- orthorhombic Tl3Cd2I7 (space group #55): r2SCAN + SOC valence-band spin splitting Δv 0.00 meV, valence-band spin-splitting strength αv 0.00 eV Å, spin-splitting energy ΔE (CB) 0.00 meV, linear spin-splitting coefficient of the conduction band 0.00 eV Å
- rhombohedral Tl2Zr3OF12 (space group #166): r2SCAN meta-GGA enthalpy of formation -3.6 eV atom⁻¹
- hexagonal ordered Sc2Ge0.5Si0.5N (space group #187): r2SCAN meta-GGA incompressibility 133 GPa
- monoclinic K3TlPu2S6 (space group #12): r2SCAN+rVV10 electron occupation of the 5f subshell per plutonium atom 5.0, centre of gravity of the occupied Pu 5f states with respect to the top of the valence band -1.61 eV, electron occupation of the 3p subshell per sulfur atom 4.7, centre of gravity of the occupied S 3p states with respect to the top of the valence band -2.12 eV
- monoclinic TiSnSe3 (space group #11): r2SCAN+rVV10 cell volume per atom 24 Å³ per atom
- MgZnPo2 (space group I-42d): r2SCAN+rVV10 energy spacing of the two uppermost valence bands 0.00 eV
- trigonal ordered W0.5Mo0.5Te1.5Se0.5 (space group #156): HSE06 hybrid DFT theoretical smallest direct gap 0.65 eV, theoretical energy gap including spin-orbit interaction 0.32 eV, theoretical direct band gap with SOC 0.32 eV
- orthorhombic Sc6InGa5 (space group #71): r2SCAN meta-GGA product of resistivity and electron mean free path along the least favourable axis 23.9 ×10⁻¹⁶ Ω m²
- cubic Ti2RuRh (space group #225): r2SCAN meta-GGA absorptive part of the interband relative permittivity at 0.5 eV 70, absorptive part of the interband relative permittivity at 0.75 eV 34, absorptive part of the interband relative permittivity at 1 eV 25, absorptive part of the interband relative permittivity at 1.25 eV 22, absorptive part of the interband relative permittivity at 1.5 eV 23, absorptive part of the interband relative permittivity at 2 eV 20
- Ti4ZnC2As (space group P-6m2): r2SCAN meta-GGA cell volume per atom 14 Å³ per atom
- monoclinic LiSbSiO5 (space group #15): r2SCAN meta-GGA enthalpy of formation -2.3 eV atom⁻¹
- tetragonal BaZnSbF (space group #129): r2SCAN meta-GGA Ba 5d contribution to N(EF) in states per eV per Ba atom 0.021, Zn 3d contribution to N(EF) in states per eV per Zn atom 0.006, Sb 5s contribution to N(EF) in states per eV per Sb atom 0.00, Sb 5p contribution to N(EF) in states per eV per Sb atom 0.19, F 2p contribution to N(EF) in states per eV per F atom 0.002